[PBEsol on rescaled r2SCAN geometries] osmium (P6_3/mmc, No. 194), substrate-free layer, 0.47 nm thick, parallel to the (10-10) plane, 4-atomic-layer slab, Os termination on both sides, each cut 0.79 Å above the adjacent layer, 300 K, current ∥ [1-210] (remark: not checked against measurements): width-normalised Sharvin conductance G_Sh/W = 8.92 G₀/nm, conductance per unit cross-section in the ballistic limit = 1.46 ×10¹⁵ S/m², ballistic conductance per unit area relative to bulk = 1.23, fraction of bulk conductivity at the same constant scattering time = 0.854
[DFT (r2SCAN)] amorphous In-Zn mixed oxide with a molar In-to-Zn ratio of 2:1, In atom (bonded to 6 O; 2.87 Å from the defect) at an O vacancy holding one H (charge -1; as H on metal; the missing O was bonded to 3 In; nearest metals In at 1.5 Å, In at 2.1 Å, In at 2.4 Å, Zn at 2.4 Å and In at 3.6 Å) (remark: such values missed their lab check, which had only other elements; a learned potential made the glass; it may ionize in a larger cell; metals trap two of the electrons, and in HSE06 such forms are almost never as stable as charge +1; includes a lasting rearrangement of the glass): ¹¹⁵In quadrupolar coupling constant C_Q = -147 MHz, EFG tensor asymmetry = 0.68
[RPBE//rev-vdW-DF2] BHCl(a) → BH(a) + Cl(a) on the Cu(111) facet (remark: not checked against measurements): energy of reaction with all species adsorbed separately = 0.21 eV
[ωB97M-V/SMD//B3LYP-D4] aqueous cleavage of the Si-O bond of Si(OH)F2-OSiH3 (a cluster model of SiO2) by water (helped by acetic acid), associative pathway, 3 additional explicit waters, etchant concentration 1 mol/L (remark: this method missed its lab check): G(INT3, adduct) − G(separated reactants) at 25 °C = 39.5 kJ mol⁻¹, relative free energy of the product complex (PC) at 25 °C, with the sum of the isolated reactants set to zero = 23.1 kJ mol⁻¹
[r2SCAN+rVV10] (110) surface of zinc blende (F-43m) AlN, with water at a chemical potential of -1.5 eV from a free molecule's energy at 0 K, lowest termination found (remark: this method missed its lab check): surface energy = 0.61 J/m²
[PBEsol on HSE06 geometries] InGaZnO4 (P2/m), Mg on Zn's site next to a vacancy of Zn, Ga and Zn ordered in rows, charge -1, spin 1/2, about C1 symmetry, nucleus: Ga with 5 O at 1.87 to 2.15 Å, 1.89 Å from the atom with the most spin (remark: this charge is never the stable one): ⁶⁹Ga quadrupole coupling constant = -8.83 MHz, Voronoi atomic spin population ρ = -0.005 electrons
[DFT (r2SCAN)] the Σ9 (111)/(-1-15)[1-10] asymmetric tilt grain boundary in diamond-cubic Ge (remark: not checked against measurements): W_sep (to plain, relaxed crystal faces) = 2.03 J m⁻², bulk W_sep on the GB planes = 2.63 J m⁻²
[hybrid DFT (HSE06)] Sc_W point defect in suspended monolayer 2H-WS2 (remark: such sites, shapes and spins missed their lab check): d_min(Sc–S) in charge state -1 = 2.50 Å, Bader charge of the Sc atom in charge state -1 = 1.71 e, net spin magnetic moment (q = -2) = 1 μB, d_min(Sc–S) in charge state -2 = 2.50 Å, Bader charge of the Sc atom in charge state -2 = 1.70 e
[RPBE on rescaled r2SCAN geometries] WC (P-6m2), cleavage on the (0001) plane, WC-type structure, with a stepped cut in a cell of 5.82 × 5.82 Å at 60° (remark: not checked against measurements): ideal work of separation to form two relaxed surfaces in the most favorable configuration found with r2SCAN = 6.55 J m⁻²
[transition-state theory on r2SCAN+rVV10] amorphous Al2O3 with 7.2×10¹⁴ OH/cm², MoO2Br2 adsorbed on a full inhibitor layer of (dimethylamino)trimethylsilane (bound by SiMe3(NMe2) + H* → SiC3H9* + C2H7N; 2.7 per nm²), less one molecule per cell,, in-plane cell area 1.11 nm² (remark: not checked against measurements; one patch of a glass that a learned potential made; the slab has a lower form; with estimated vibrations): Arrhenius activation energy E_a,des for desorption of the intact molecule, T = 400 °C = 1.42 eV, log10 of the desorption prefactor of the molecularly adsorbed species in s⁻¹ at 400 °C = 17.4, base-10 logarithm of the rate constant for desorption of the intact molecule in s⁻¹ at 250 °C = 3.7, base-10 logarithm of the rate constant for desorption of the intact molecule in s⁻¹ at 400 °C = 6.8, base-10 logarithm of the rate constant for desorption of the intact molecule in s⁻¹ at 550 °C = 8.7
[r2SCAN-D4//ωB97X-D3(BJ)] gas-phase dissociative ionization e⁻ + TaMeCl3 → TaCl3 + CH3⁺ + 2 e⁻ (remark: not checked against measurements; a ground state's spin is unsure): thermochemical threshold at 0 K = 12.88 eV
[HSE06 on r2SCAN+rVV10 geometries] Y-Nb co-doped Pbcn HfO2 (6.25 cat.% Y, 6.25 cat.% Nb), zero pressure, one Hf28Y2Nb2O64 SQS (remark: not checked against measurements): energy relative to the polar orthorhombic Pca2_1 phase = -6.7 meV per formula unit
[PBEsol ΔSCF on r2SCAN+rVV10 geometries] TiN(111) slab capped by a complete O plane in place of the next N plane, with one O–H bond per three capping O atoms, O atom (bonded to C and Hf; accepting an H bond from O; one of 4 alike) of intact adsorbed Hf(OMe)4, surface concentration Γ = 1.08 nm⁻² (remark: not checked against measurements; an idealized termination; the hole is probably overscreened in this small cell): core-level O 1s binding-energy shift (relative to O bonded to C and Hf in gaseous Hf(OMe)4, after adding the adsorbate-free surface's work function) = -0.68 eV
[HSE06-D3(BJ)//r2SCAN+rVV10] bare Si(001)-(2×1) surface, biaxial strain +3.0%, reaction Al (adatom) + Si (top layer) → Al (top layer) + Si (adatom) (incorporation of an adatom), in-plane supercell area 2.51 nm² (remark: not checked against measurements; a bare dimer is flat rather than buckled in some state; includes a rearrangement of the surface; on this stretched face a flat dimer may be lower): E_incorp (negative if energetically favourable) = -0.34 eV
[RPBE] Al substituting for Ni at the (110) twin boundary in MnP-type NiSi, 1.47 solute atoms per nm² (remark: not checked against measurements): segregation energy at the most favorable site relative to the corresponding bulk NiSi site, negative if segregating = -0.58 eV
[r2SCAN + T-matrix and Boltzmann transport] wurtzite beryllium oxide (P6_3mc, No. 186), Zn replacing Be (Zn_Be), charge q = 0, n_def = 1×10²⁰ cm⁻³ (remark: this method missed its lab check): mean phonon-defect scattering rate τ⁻¹ at 3 THz from the mass perturbation V_M alone = 3.2 ns⁻¹, mean phonon-defect scattering rate τ⁻¹ at 4 THz from the mass perturbation V_M alone = 17 ns⁻¹, mean phonon-defect scattering rate τ⁻¹ at 6 THz from the mass perturbation V_M alone = 360 ns⁻¹, mean phonon-defect scattering rate τ⁻¹ at 8 THz from the mass perturbation V_M alone = 110 ns⁻¹, mean phonon-defect scattering rate τ⁻¹ at 12 THz from the mass perturbation V_M alone = 52 ns⁻¹, mean phonon-defect scattering rate τ⁻¹ at 16 THz from the mass perturbation V_M alone = 65 ns⁻¹